Calculated properties

Formula	Space group	Theory	Remark	Enthalpy of formation [eV per atom]
W5Ta	Cmmm	AM05	doubtful: it includes the strain energy of another functional's geometry	-0.1
ordered GaTe0.5Se0.5	R3m	SevenNet-l3i5+D3(BJ) (machine-learned potential)	-	-0.4